Simulation summary

gas-phase SbH2(SiH3) fragmentation yielding SbH2 and SiH3 by ωB97M-V//ωB97X-D3(BJ) (remark: not checked against measurements) -> bond strength (BDE, 0 K) 2.46 eV
gas-phase dissociation InMe2(OCH2CF3) → InMe2 + OCH2CF3 by B2GP-PLYP-D3(BJ)//ωB97X-D3(BJ) (remark: not checked against measurements) -> bond strength (BDE, 0 K) 3.75 eV
gas-phase dissociation SiMe2Ph → SiMePh + CH3 by r2SCAN-D4//ωB97X-D3(BJ) (remark: not checked against measurements) -> bond strength (BDE, 0 K) 2.77 eV
gas-phase dissociation AlMe2(NHtBu) → AlMe2 + NHtBu by r2SCAN-D4//ωB97X-D3(BJ) (remark: not checked against measurements) -> bond strength (BDE, 0 K) 4.10 eV
gas-phase FeCl(CO)2 fragmentation yielding FeCl(CO) and CO by CCSD(T)//ωB97X-D3(BJ) (remark: not checked against measurements; a ground state's spin is unsure) -> bond strength (BDE, 0 K) 0.72 eV
dissociation of COF2 into CF2 and O in the gas phase by PBE0-D3(BJ)//ωB97X-D3(BJ) (remark: not checked against measurements) -> bond strength (BDE, 0 K) 6.90 eV
gas-phase dissociation SiMe(SH) → SiMe + SH by CCSD(T)//ωB97X-D3(BJ) (remark: not checked against measurements) -> bond strength (BDE, 0 K) 3.77 eV
gas-phase dissociation BMe2(OMe) → BMe(OMe) + CH3 by ωB97M-V//ωB97X-D3(BJ) (remark: not checked against measurements) -> bond strength (BDE, 0 K) 4.44 eV